Calculated properties

According to HSE06+D3, C₆H₆N₂O₄S [Cc, #9] (applied [001]–[010] shear of +0.75%) has a mean distance to the nearest neighbour of 1.179 Å, a shortest distance from O to its first shell of neighbours of 1.223 Å and a longest distance from O to its first shell of neighbours of 1.425 Å. At the DFT-LDA level, CaReF₆ [R3̄, #148] (-0.8% [0001] uniaxial strain) shows a net magnetic moment of 0.38 μB/atom. At the BLYP level, Mn₄PdFe [Amm2, #38] (remark: doubtful) shows a density of states within about 0.2 eV of the Fermi level of 1.063 states/eV per atom, a spin polarisation near the Fermi level of -2.81 % and a largest spin moment on one atom of 1.904 μB. According to GGA-PBEsol, YZnGa [P6₃/mmc, #194] has a density of states within about 0.2 eV of the Fermi level of 0.464 states/eV per atom.